Calculated properties

| Formula | Symmetry | System | Theory | Density of states within about 0.2 eV of the Fermi level [states/eV per atom] | Spin polarisation near the Fermi level [%] | Largest spin moment on one atom [μB] |
|---|---|---|---|---|---|---|
| TaNbMoMn | F-43m | (110) surface plane, film 11.0 angstroms in thickness | r2SCAN | 0.671 | -21.75 | 3.623 |